DFT results

Formula  Symmetry  System  experiment  Functional  Remark  Result
CoIrSb2O8  P-1, no. 2  +1.5% (010) biaxial strain, out-of-plane dimension fixed  -  DFT (LDA)  -  DOS near EF (about ±0.4 eV) 0.531 states/eV per atom
Zr4FeCu3  P4/mmm, no. 123  -  -  DFT-HSE06  -  DOS near EF (about ±0.2 eV) 0.506 states/eV per atom; spin polarization ratio near the Fermi energy -23.51 %; largest local magnetic moment (spin contribution) 2.675 μB
Al3Mo13  Amm2, no. 38  -  -  DFT-HSE06  -  ΔHf 0.0 eV atom⁻¹
tin(II) bromide  Pnma, no. 62  +3% strain along the [001] axis, no transverse cell relaxation  unstrained SnBr2 (Pnma): band gap 3.4 eV  DD-r2SCANH  -  theoretical Eg 3.7 eV
BaSrYFeO6  F-43m, no. 216  -  -  DFT-HSE06  -  theoretical Eg 2.0 eV
ordered Ag2Si0.5Ge0.5S3  P1, no. 1  -  -  DFT-PBEsol  -  volume per atom 21 Å³ per atom
CoNi2Cu2  Imm2, no. 44  -  -  MACE-MPA-0 (machine-learned potential)  without LO-TO splitting  top zone-centre optical mode 242 1/cm
TaWZr2C4  R-3m, no. 166  -  -  N12  -  ΔHf -0.6 eV atom⁻¹
TiIrCu4  F-43m, no. 216  (001) in-plane biaxial strain of +1.2%  -  PET-OMat-S (machine-learned potential)  -  strain energy 3.240 meV per atom; mean biaxial stress (tension positive) 3.318 GPa
Ti5Te4  I4/m  -  -  DFT-r2SCAN  doubtful: it relaxed to a cell whose proportions differ from the given one's by over 8%  ΔHf -0.3 eV atom⁻¹
CoPt7  Fm-3m, no. 225  magnetic moments reversed on every other (111) plane  -  DFT-r2SCAN  doubtful  net spin moment 0.0 Bohr magnetons per atom
ScNi2TaO6  R3, no. 146  -  -  DFT-r2SCAN  doubtful  CBM effective mass 4.25 m₀
C22H10Cl4N2  P-1, no. 2  at 1 gigapascals  -  r2SCAN+D3(BJ)  -  maximum first-shell bond length around hydrogen 1.085 Å; volumetric strain -6.674 %
NiO  I4/m  on the lattice of ZnO  -  BEEF-vdW  -  net spin moment 1.0 Bohr magnetons per atom
ZrPd8  I4/mmm, no. 139  -  -  DFT (LDA)  -  DOS near EF (about ±0.2 eV) 0.957 states/eV per atom
CsMnFeCl6  P-31c, no. 163  -  -  DFT-r2SCAN  not the ground state  net spin moment 1.1 Bohr magnetons per atom